Calculated properties

Q: What does r2SCAN+D3(BJ) give for a neutral gallium-on-copper antisite defect (GaCu) in Ga8Cu4Y in C2/m (26-atom simulation cell)?
A: The density of states N(E) averaged over approximately EF ± 0.4 eV is 0.273 states/eV per atom.

Task: estimate the SCAN+rVV10 result for Sn4Au3Ba2Ge in P-4m2.
Answer: density of states N(E) averaged over approximately EF ± 0.4 eV 0.354 states/eV per atom

Q: What does PBEsol give for platinum incorporated on the iron sublattice (PtFe) (next to 1 Al and 13 Fe) in AlFe8 in I4/mmm (substitution level 1/24)?
A: The density of states N(E) averaged over approximately EF ± 0.4 eV is 0.938 states/eV per atom, the spin polarization ratio near the Fermi energy is 13.48 %, the total magnetization of the cell is 47.76 μ_B and the maximum site-projected spin moment is 2.249 μ_B.

Task: estimate the mBEEF result for Al2CuTi in Cm.
Answer: density of states N(E) averaged over approximately EF ± 0.4 eV 0.617 states/eV per atom